Computed values

Calculations on the Te–Te complex (Te_Si–Te_Si) in diamond cubic Si (charge +1, spin 1/2, about C3v symmetry, nucleus: Te with 3 Si at 2.56 to 2.57 Å, part of the defect, 2.56 Å from the atom with the most spin) with PBEsol on HSE06 geometries (remark: probably depends on the cell's size; the isotropic part lacks core polarization; in a test radical the isotropic part was over 25% off the all-electron value) yield a ¹²⁵Te isotropic hyperfine parameter a of -1352 MHz and an anisotropic ¹²⁵Te hyperfine constant b (A∥ = a + 2b) of -32.1 MHz.